DFT results

DFT (r2SCAN) gives the (11-28) surface of Ca3LaN3 in P63/mmc an E$_{surf}$ of 0.90 J/m2.